When AlAs (F-43m, #216) (under a constant hydrostatic tension of 2 GPa, in shear on (111) along [11-2], other stresses relaxed, stress and strain counted from the hydrostatic state) is calculated with DFT-r2SCAN, the enthalpy of deformation (42% strain in shear) is 301.2 meV/atom, the enthalpy of deformation (45.5% strain in shear) is 339.8 meV/atom, the enthalpy of deformation (49% strain in shear) is 377.4 meV/atom and the enthalpy of deformation (52.5% strain in shear) is 412.3 meV/atom.

When GaSb (F-43m, #216) (under a constant hydrostatic pressure of 4 GPa, in tension along [111], other stresses relaxed, stress and strain counted from the hydrostatic state) is calculated with DFT-r2SCAN, the enthalpy change ΔH at a tensile strain of 1% is 1.0 meV/atom, the enthalpy change ΔH at a tensile strain of 2.5% is 6.1 meV/atom, the enthalpy change ΔH at a tensile strain of 5% is 23.9 meV/atom, the enthalpy change ΔH at a tensile strain of 7.5% is 52.2 meV/atom, the enthalpy change ΔH at a tensile strain of 10% is 89.8 meV/atom and the enthalpy change ΔH at a tensile strain of 12.5% is 135.3 meV/atom.

When RuSi (Pm-3m, #221) (under a constant hydrostatic tension of 2 GPa, in tension along [100], other stresses relaxed, stress and strain counted from the hydrostatic state) is calculated with DFT-r2SCAN (remark: past the first instability in r2SCAN), the enthalpy change ΔH at a tensile strain of 8.8% is 110.0 meV/atom, the enthalpy change ΔH at a tensile strain of 10% is 136.6 meV/atom, the enthalpy change ΔH at a tensile strain of 10.9% is 156.4 meV/atom, the enthalpy change ΔH at a tensile strain of 12.5% is 189.8 meV/atom and the enthalpy change ΔH at a tensile strain of 15% is 240.3 meV/atom.